Simulation summary

crystal; space group; system; theory; remark; result; experimental value
MgPd6Au; P4/mmm; -; EAM (force field); -; "G_VRH 34.64 GPa; E_VRH 96.53 GPa; elastic stiffness c11 172.9 GPa; elastic stiffness c12 137.1 GPa; elastic stiffness c13 139.7 GPa; elastic stiffness c33 180.9 GPa"; -
Ge8SiC; Imm2; -; PET-OMat-S (machine-learned potential); -; "G_VRH 48.92 GPa; E_VRH 119.0 GPa; Poisson's ratio (Voigt–Reuss–Hill average) 0.216; empirically predicted hardness HV 7.387 GPa; polycrystalline P-wave velocity 5.217 km/s; isotropic aggregate VS 3.141 km/s"; -
ordered NiGe0.25Si0.75; Pm; -; GFN1-xTB (tight binding); doubtful: it relaxed to a cell whose proportions differ from the given one's by over 8%; "G_VRH 24.64 GPa; E_VRH 67.74 GPa"; -
ZrPtSn; F-43m; -; MACE-MPA-0+D3(BJ) (machine-learned potential); -; "G_VRH 55.53 GPa; E_VRH 148.1 GPa; elastic stiffness c11 205.7 GPa; elastic stiffness c12 120.0 GPa; elastic stiffness c44 66.01 GPa; Poisson's ratio (Voigt–Reuss–Hill average) 0.334"; -
Ru2TaSn; Fm-3m; at the lattice parameters of Ru2FeSn; MACE-MPA-0 (machine-learned potential); -; "G_VRH 48.61 GPa; E_VRH 137.6 GPa; elastic stiffness c11 274.0 GPa; elastic stiffness c12 271.1 GPa; elastic stiffness c44 155.2 GPa; Poisson's ratio (Voigt–Reuss–Hill average) 0.416"; -
2H-InAs; -; -; LDA; doubtful; "G_VRH 26.19 GPa; E_VRH 68.51 GPa; elastic stiffness c11 96.41 GPa; elastic stiffness c12 47.38 GPa; elastic stiffness c13 32.69 GPa; elastic stiffness c33 116.5 GPa"; InAs (F-43m): shear modulus 28 GPa, Young's modulus 74 GPa
TaAs; I4_1md; -; rev-vdW-DF2; -; "G_VRH 90.42 GPa; E_VRH 231.7 GPa; elastic stiffness c11 284.8 GPa; elastic stiffness c12 153.2 GPa; elastic stiffness c13 122.3 GPa; elastic stiffness c33 238.0 GPa"; -
YAl3O6; R3; -; MACE-MPA-0 (machine-learned potential); -; "G_VRH 97.00 GPa; E_VRH 247.6 GPa; elastic stiffness c11 359.4 GPa; elastic stiffness c12 151.3 GPa; elastic stiffness c13 91.17 GPa; elastic stiffness c33 294.0 GPa"; -
Fe2Co3Pt3; Pmmm; -; EAM (force field); -; "G_VRH 54.59 GPa; E_VRH 150.1 GPa"; -
ordered Sc0.5Al0.5YN2; Cmmm; -; PET-OMAD-S (machine-learned potential); -; "G_VRH 115.2 GPa; E_VRH 282.7 GPa; Poisson's ratio (Voigt–Reuss–Hill average) 0.227; polycrystalline P-wave velocity 7.969 km/s; isotropic aggregate VS 4.738 km/s; θD from elastic constants 675.4 K"; -
Mg6HgTe7; R3m; -; PET-OMAD-S (machine-learned potential); -; "G_VRH 9.18 GPa; E_VRH 25.59 GPa; elastic stiffness c11 56.62 GPa; elastic stiffness c12 34.40 GPa; elastic stiffness c13 30.99 GPa; elastic stiffness c33 55.50 GPa"; -
MgBe2As2; P-3m1; at the lattice parameters of MgBe2P2; PBEsol+D3; doubtful; "G_VRH 56.16 GPa; E_VRH 147.2 GPa; elastic stiffness c11 228.4 GPa; elastic stiffness c12 75.45 GPa; elastic stiffness c13 72.66 GPa; elastic stiffness c33 268.3 GPa"; -
TiNb2N3; Immm; -; MACE-MPA-0 (machine-learned potential); -; "G_VRH 105.6 GPa; E_VRH 282.3 GPa"; -
fcc Cu; -; -; GFN1-xTB (tight binding); -; "G_VRH 17.60 GPa; E_VRH 48.85 GPa; elastic stiffness c11 86.33 GPa; elastic stiffness c12 65.28 GPa; elastic stiffness c44 24.85 GPa; Poisson's ratio (Voigt–Reuss–Hill average) 0.387"; shear modulus 48.3 GPa (293 K, 99.9% purity), Young's modulus 125 GPa (annealed), C11 168.4 GPa (cubic, single crystal, 298 K), C12 121.4 GPa (A1, single crystal, 298 K, adiabatic), C44 75.5 GPa (fcc, single crystal, 298 K, adiabatic), Poisson's ratio 0.34 (fcc, 298 K)
CuH4CoO4; P-1; -; rVV10; -; "G_VRH 25.41 GPa; E_VRH 65.95 GPa; maximum site-projected spin moment 2.550 Bohr magnetons; Poisson's ratio (Voigt–Reuss–Hill average) 0.298"; -
CoZnO2; P3m1; -; rigid-ion Morse (force field); not the ground state; "G_VRH 36.14 GPa; E_VRH 99.44 GPa; elastic stiffness c11 190.8 GPa; elastic stiffness c12 123.3 GPa; elastic stiffness c13 107.5 GPa; elastic stiffness c33 154.2 GPa"; -